Calculated properties

r2SCAN meta-GGA gives K7SrLu2B15O30 (R32) a magnitude of CQ(Lu) of 607 MHz and a highest ν_NQR(Lu) of 130 MHz. r²SCAN+rVV10 predicts that Cs2CaTe2 (Ibam) has a magnitude of CQ(Ca) of 1.40 MHz, a highest ν_NQR(Ca) of 0.298 MHz, a principal EFG component Vzz at the Te site of 1.35 ×10²¹ V/m² and an asymmetry parameter η of the Te EFG tensor of 0.46.